Simulation summary

ordered Ga$_{0.6}$Al$_{0.4}$P$_{0.2}$As$_{0.8}$ in R3m, no. 160 was studied in GFN1-xTB (tight binding), where its cell volume per atom equals 22.7 Å3/atom.
Within PET-MAD-S 1.6 (machine-learned potential), ordered CdGe$_{0.5}$Si$_{0.5}$Bi$_2$ in I$\bar{4}$, no. 82 is found to have a cell volume per atom of 34.3 Å3/atom.